crystal & symmetry & case & method & remark & isotropic ²⁹Si hyperfine coupling a [MHz] & axial ²⁹Si hyperfine coupling b (A∥ = a + 2b) [MHz] \\
\hline
diamond cubic Si & Fd-3m & Ag on Si's site, charge -1, spin 1, about C3v symmetry, nucleus: Si with 4 Si at 2.32 to 2.36 Å, 3.82 Å from the atom with the most spin, mean of 3 alike & DD-PBE0 on HSE06 geometries & the ground state is unsure; the isotropic part lacks core polarization & -5.43 & -1.19 \\